Computed values

Ba$_{2}$Bi$_{2}$O$_{2}$Te$_{3}$ (space group C2/m), 600 K / r²SCAN+rVV10 / κ-weighted median phonon group velocity for transport along the most conductive direction: 1.2 km s⁻¹ / median phonon lifetime (heat-carrying modes, κ$_{max}$ direction): 3.3 ps
ScPS$_{4}$ (scandium thiophosphate) (space group P-1), 300 K / r²SCAN+rVV10 / v$_{median}$ of heat carriers along the axis of smallest κ: 1.5 km s⁻¹ / τ$_{median}$ of heat carriers along the axis of smallest κ: 24 ps
beta-Si3N4 (space group P63/m), at 600 K / r2SCAN / κ-weighted median phonon group velocity for transport along the most conductive direction: 4.9 km s⁻¹ / median phonon lifetime (heat-carrying modes, κ$_{max}$ direction): 9.3 ps
CaNi$_{2}$O$_{5}$ (space group Pmmn), 300 K / r²SCAN+U / v$_{median}$ of heat carriers along the axis of smallest κ: 2.3 km s⁻¹ / τ$_{median}$ of heat carriers along the axis of smallest κ: 11 ps